Simulation summary

β-Si$_3$N$_4$(0001) terminated with 6.0 NH$_2$/nm² and 6.0 NH/nm², etch step (*N)2(*NH)Si(NH2) + FNO(g) → (*N)2(*NH)SiF + NH2(NO)(g) (FNO replacing NH2), A = 1.50 nm² per surface cell
functional: RPBE//r2SCAN+rVV10
remark: not checked against measurements
adsorption energy before reaction (negative if bound): -0.03 eV
reaction energy (from the separated reactants to the separated products): -1.55 eV
reaction energy (from the separated reactants to the adsorbed products, before desorption): -1.55 eV
desorption energy of the gaseous product: 0.00 eV